Simulation summary

Calculations on trigonal SnGe2Se3 (P3m1, trigonal) with r2SCAN+rVV10 yield a centroid of the Sn-projected phonon DOS of 91 cm^-1, a centroid of the Ge-projected phonon DOS of 109 cm^-1 and a centroid of the Se-projected phonon DOS of 117 cm^-1.
With r2SCAN meta-GGA, we obtain for CuPdTeO6 (C2/c) a centroid of the Cu-projected phonon DOS of 170 cm^-1, a centroid of the Pd-projected phonon DOS of 273 cm^-1, a centroid of the Te-projected phonon DOS of 243 cm^-1 and a centroid of the O-projected phonon DOS of 476 cm^-1.